## Ni15AlGe4 (P4/mmm)
DFT-r2SCAN results
total magnetic moment per atom: 0.09 Bohr magnetons per atom

## VMnIrGa (I-4m2)
DFT-r2SCAN results
total magnetic moment per atom: 0.45 Bohr magnetons per atom

## FeTaTe5 (Cmcm)
r²SCAN+rVV10 results
total magnetic moment per atom: 0.00 Bohr magnetons per atom

## Zr2Co3Cu4 (Fmmm)
DFT-r2SCAN results
total magnetic moment per atom: 0.40 Bohr magnetons per atom

## Fr2U3S6 (C2/m)
r²SCAN+rVV10 results
total magnetic moment per atom: 0.73 Bohr magnetons per atom

## AgCrIrO6 (P-31c)
DFT-r2SCAN results
total magnetic moment per atom: 0.00 Bohr magnetons per atom

## RbMnUTe5 (Pmma)
r²SCAN+rVV10 results
total magnetic moment per atom: 0.00 Bohr magnetons per atom

## La2CoO5 (P1)
r²SCAN+U results
total magnetic moment per atom: 0.00 Bohr magnetons per atom